crystal; space group; system; functional; remark; result; experiment
Nb2Mn3Pd; P63/mmc; -; HSE06 hybrid DFT; -; density of states N(E) averaged over approximately EF ± 0.4 eV 0.600 states/eV per atom; -
hexagonal PbTe; P6_3/mmc, no. 194; -1% [0001] uniaxial strain; TASK; -; "strong-absorption onset (α = 10 μm⁻¹) 2.307 eV; reflectance R at λ = 589 nm 42.48 %; n at 589 nm 4.741; absorption index k at 589 nm 0.116; n at 193 nm 0.722; absorption index k at 193 nm 2.183"; unstrained PbTe (Fm-3m): refractive index = 5.5 (at 10600 nm, 298 K)
tetragonal ordered In0.8Al0.2P0.6As0.4; I-4m2, no. 119; at the lattice parameters of In4AlP3Sb2; r2SCAN meta-GGA; -; "avg. NN distance rNN 2.616 Å; avg. NN distance at the As site (4 neighbors) 2.636 Å"; -
hexagonal CuCN; P6mm, no. 183; +2.4% equibiaxial strain in (11-20); DFT (PBEsol); -; average electron effective mass 0.33 m_0; -
orthorhombic ordered Cd0.5Zn0.25Hg0.25Te; Pmm2, no. 25; -; MACE-MPA-0 (machine-learned potential); -; formation energy from the elements -0.41 eV atom⁻¹; -
monoclinic GaInO3; P2/m, no. 10; -; DFT (PBEsol); -; avg. NN distance at the In site (4 neighbors) 2.036 Å; -
CrCd3Te4; P-43m; on the lattice of CrCu3Te4; PBEsol+DMFT; -; "largest lasting magnetic moment of any d shell in the paramagnetic regime 4.488 Bohr magnetons; largest instantaneous d-electron local moment 4.549 Bohr magnetons"; -
triclinic C9H11ClN2O; P-1, no. 2; pressurized to 1.5 GPa; HSE06+D3; doubtful: the cell may not be fully relaxed; average electron effective mass 4.51 m_0; -
orthorhombic Al2NbW5; Cmmm, no. 65; -; DFT (PBEsol); -; Debye temperature (elastic) 316.6 K; -
InSb3S2Se2Te2; Cm; -; rev-vdW-DF2; -; density of states N(E) averaged over approximately EF ± 0.2 eV 0.020 states/eV per atom; -
Zn4HgS2Te3; Cm; -; SCAN0; -; calculated min. direct gap 2.319 eV; -
monoclinic Cu2ZnY2S5; Cm, no. 8; -; DFT (PBEsol); -; "D_calc 4.263 g/cm^3; avg. NN distance rNN 2.345 Å; unit cell dimension a 18.90 Å; cell length b 3.997 Å; c-axis lattice parameter 5.580 Å; β angle of the conventional unit cell 101.3 degrees"; -
MgZnSi; P63/mmc; -; PET-OMat-S (machine-learned potential); -; "single-crystal elastic constant C44 23.76 GPa; polycrystalline Poisson's ratio ν (Hill average) 0.264; polycrystalline P-wave velocity 5.474 km/s; polycrystalline shear wave velocity 3.098 km/s; Debye temperature (elastic) 391.7 K"; -
trigonal Ir2Co7Ni; P3m1, no. 156; pressurized to 20 GPa; r2SCAN meta-GGA; -; "density of states N(E) averaged over approximately EF ± 0.2 eV 0.754 states/eV per atom; degree of spin polarisation around EF -34.13 %; maximum local spin moment 1.932 Bohr magnetons"; -
orthorhombic TiPt3Au2; Cmmm, no. 65; -; DFT (PBEsol); -; cell volume per atom 15.5 Å3/atom; -
Ni2CoCuIn2; P3m1; -; DFT-LDA; -; net spin moment 0.07 Bohr magnetons per atom; -
trigonal HfWCN; P3m1, no. 156; -; vdW-DF-C09; -; density of states N(E) averaged over approximately EF ± 0.2 eV 0.328 states/eV per atom; -
tetragonal Ni9InSn2; P4/mmm, no. 123; -; r2SCAN meta-GGA; -; net spin moment 0.10 Bohr magnetons per atom; -
rhombohedral Ba2CaB6O12; R-3, no. 148; -; r2SCAN meta-GGA; -; average electron effective mass 0.55 m_0; -
monoclinic Ta2V4FeIr; Pm, no. 6; +0.5% [010] uniaxial strain; r2SCAN meta-GGA; -; "density of states N(E) averaged over approximately EF ± 0.2 eV 0.630 states/eV per atom; E(ε) − E(0) 0.488 meV per atom; uniaxial stress (tension positive) 1.950 GPa"; -
orthorhombic Mn3Fe3PdNi; Cmcm, no. 63; -; MS-PBEl; -; net spin moment 2.07 Bohr magnetons per atom; -
orthorhombic Rb2MgIBr3; Immm, no. 71; pressurized to 3 GPa; HLE17; -; calculated min. direct gap 4.769 eV; -
orthorhombic ordered Cd0.5Zn0.5Se0.25Te0.75; Fmm2, no. 42; Fmm2-type ordering; HSE06 hybrid DFT; -; cell volume per atom 30.4 Å3/atom; -
monoclinic Ga4NPAs2; C2, no. 5; -; GFN1-xTB (tight binding); -; configurational energy (P-4m2 ordering taken as zero) 6.167 meV per atom; -